Formula	Symmetry	System	Functional	Result
orthorhombic Sn$_{3}$Ge$_{5}$	Pmm2, No. 25	-	r2SCAN meta-GGA	unit-cell edge length a 4.234 Å; unit-cell edge length b 8.520 Å; c 6.047 Å
cubic Pd$_{2}$ZrMg	Fm$\bar{3}$m, No. 225	(110) face, 11.4 Å film	r2SCAN+D3(BJ)-ATM	vacuum work function 3.9 eV